Simulation summary

[r²SCAN] intermetallic MgPd4Sn3 (space group I4/mmm): hyperbolic window width = 0.00 eV, mean imaginary dielectric constant ε₂ due to interband transitions at wavelengths of 800 to 2500 nm = 37